Calculated properties

formula  space group  functional  remark  speed of sound (shear waves, polycrystal) [km s⁻¹]  Debye temperature Θ$_D$ from the average sound velocity [K]
La$_4$AlGa$_3$O$_{12}$  R$\bar{3}$, No. 148  MACE-MPA-0 (machine-learned potential)  -  3.515  511.7
Si$_3$Ge$_9$N$_{16}$  P1, No. 1  PET-OMat-S (machine-learned potential)  doubtful: the cell isn't fully relaxed  4.569  657.0
BaSrZrTiO$_6$  F$\bar{4}$3m, No. 216  r²SCAN  -  4.287  596.6
Cd$_2$Al$_4$Se$_7$S  R3m, No. 160  PET-MAD-S 1.6 (machine-learned potential)  -  2.434  288.1
CsRbNa$_4$B$_2$O$_6$  Pmm2, No. 25  GGA-PBE  -  2.443  332.1
HfZrTi$_2$Ge$_2$Si$_6$  C2, No. 5  PET-OMat-S (machine-learned potential)  -  3.824  501.2
Pd$_2$AuAgCu$_2$Sn$_2$  Pm, No. 6  PET-OMAD-S (machine-learned potential)  -  1.603  213.9
Cd$_3$HgSTe$_2$Se  Cm, No. 8  Stillinger-Weber (force field)  -  1.908  204.2
Sb$_3$AlGa$_2$P$_2$As$_4$  Cm, No. 8  MACE-MPA-0 (machine-learned potential)  -  2.049  234.6
Al5P4As  R3m  GGA-PBE  -  4.193  500.0
Cd$_2$Mg$_2$S$_3$Te  Pm, No. 6  GGA-PBEsol  -  1.971  223.4
SnSiGeO$_6$  P1, No. 1  MACE-MPA-0 (machine-learned potential)  -  2.375  315.0
Sr$_3$CaPd$_4$In$_2$  P1, No. 1  SevenNet-0 (machine-learned potential)  -  1.456  165.7
Ga$_4$AlIn$_3$Sb$_8$  R3m, No. 160  SevenNet-l3i5 (machine-learned potential)  -  1.723  179.7
Zn$_4$Si$_3$GeN$_8$  P1, No. 1  PET-MAD-S 1.6 (machine-learned potential)  -  4.262  634.4
Ti$_2$TaNbO$_8$  Immm, No. 71  MACE-MPA-0 (machine-learned potential)  -  3.607  533.3
Hg$_2$ZnCdTe$_4$  I$\bar{4}$2m, No. 121  GGA-PBE  -  1.605  165.3
In$_2$VPO$_8$  Amm2, No. 38  CHGNet 0.3.0 (machine-learned potential)  -  2.444  342.9
ScAl$_3$Ga$_4$O$_{12}$  R3, No. 146  SevenNet-l3i5 (machine-learned potential)  -  4.269  664.2
NaLi3InVO6  P1  PET-OMAD-S+D3(BJ) (machine-learned potential)  -  2.694  395.4
CoNi$_4$Cu  Cm, No. 8  MACE-MPA-0 (machine-learned potential)  -  3.035  453.3
LaCe$_2$Ir$_9$  R3m, No. 160  PET-OMat-S (machine-learned potential)  -  1.898  241.5
Cd$_4$ZnHgTe$_6$  Pm, No. 6  Stillinger-Weber (force field)  -  1.756  182.5
Cd$_2$HgZn$_3$Se$_3$Te$_3$  P31m, No. 157  Stillinger-Weber (force field)  -  1.913  210.5
BaSr$_2$Ti$_3$O$_9$  P3m1, No. 156  rigid-ion Morse (force field)  doubtful  4.141  593.6
Cs$_3$K$_9$In$_2$As$_6$  Pm, No. 6  PET-OMat-S (machine-learned potential)  -  1.278  128.2
Cu$_5$Ag$_3$  I4/mmm, No. 139  GGA-PBEsol  -  2.184  307.6
CsKNa$_8$Ba$_2$  P3m1, No. 156  PET-MAD-S 1.6 (machine-learned potential)  -  1.377  124.5
Sn$_2$PbMg$_3$Se$_6$  C2/m, No. 12  PET-OMat-S (machine-learned potential)  -  2.236  254.3
SnSi$_3$O$_8$  P2, No. 3  SevenNet-0+D3(BJ) (machine-learned potential)  -  4.932  792.1
CdMg$_2$ZnSe$_2$Te$_2$  Cmm2, No. 35  PET-OMAD-S+D3(BJ) (machine-learned potential)  -  1.742  193.0
Ti$_2$GeO$_6$  C2, No. 5  SevenNet-l3i5 (machine-learned potential)  -  2.479  305.6